Simulation summary

According to PBEsol, TiNbWAl5 in P4/mmm has a DOS near EF (about ±0.2 eV) of 0.526 states/eV per atom, a Voigt–Reuss–Hill shear modulus of 62.62 GPa, an E_Hill of 163.3 GPa, an elastic stiffness constant C11 of 187.8 GPa, an elastic stiffness constant C12 of 159.2 GPa and an elastic stiffness constant C13 of 88.11 GPa.
According to GW (G₀W₀@PBE), Li2CuSb in F-43m (uniaxial [111] strain of +1%) has a calculated smallest direct gap of 1.371 eV.
At the LDA level, RbNa3Br4 in Pm-3m shows a polycrystalline longitudinal sound velocity of 3.292 km/s, a shear sound speed (polycrystalline) of 1.779 km/s and a ΘD (elastic) of 193.3 K.
At the HSE06@PBE level, CuAu-ordered InGaP2 in P-4m2 (-1.5% biaxial strain in the (001) plane) shows a calculated band gap of 1.84 eV. In the lab, unstrained Ga0.5In0.5P (alloy, F-43m) shows a band gap of 1.9 eV (298 K, direct, random alloy (disordered Ga/In)).
At the r²SCAN level, wurtzite zinc telluride shows a formation energy from the elements of -0.57 eV per atom. Experimentally, ZnTe (F-43m) has a formation enthalpy of -28.1 kcal/mol (298 K).
According to PET-MAD-S 1.6 (machine-learned potential), Mg3ZnO4 in P4/mmm (-2.4% biaxial strain in the (001) plane, other dimensions held) has an E(ε) − E(0) of 14.86 meV/atom and a mean biaxial stress (tension positive) of -11.32 GPa.
According to PBEsol, rocksalt strontium telluride in Fm-3m (ε_biax = +3.6% in the (111) plane) has a cell parameter a of 6.693 Å, a crystallographic density Dx of 4.783 g/cm^3, a mean distance to the closest neighbouring atom of 3.347 Å, a minimum distance from Sr to its nearest neighbors of 3.347 Å, a longest Sr bond length in the first coordination shell of 3.347 Å and a strain along the (111) plane normal of -3.423 %. Measurements on unstrained SrTe (cF8, Fm-3m) find a = 6.66 Å. Measurements on unstrained SrTe (rock-salt, Fm-3m) find a density of 4.83 g/cm³.
At the MS2 level, InBN2 in P-4m2 (+0.5% biaxial strain in the (001) plane) shows a calculated band gap of 0.99 eV.